First-principles data

* Ag2NaLiSe2 (space group P-3m1, #164): r²SCAN formation energy -0.69 eV/atom
* Ga (space group Cmcm, #63): rev-vdW-DF2 density of states within about 0.2 eV of the Fermi level 0.384 states/eV per atom, mean Fermi velocity 13.35 10⁵ m/s